Computed values

TASK on r²SCAN geometries predicts that monoclinic β-Ga2O3 (C2/m) with 1.67% of the Ga atoms replaced by Nb (6.3×10²⁰ cm⁻³) (periodic neutral impurity centers of C_1h symmetry, 6 O in the first coordination shell, pristine r2SCAN lattice vectors, non-SOC calculation) (remark: not checked against measurements; dopant states pin the Fermi level, so the carrier count is an estimate) has a centroid of the third-lowest spin-majority Nb d resonance in the CB relative to E_VBM of 5.03 eV, a bottom of the third-lowest majority-spin Nb d level in the conduction band (above the valence band edge) of 5.02 eV, a top of the third-lowest majority-spin Nb d level in the conduction band (above the valence band edge) of 5.04 eV, an occupation of the third-lowest majority-spin Nb d level in the CB of 0.0 % and a share on Nb of the third-lowest majority-spin Nb d level in the conduction band of 80 %.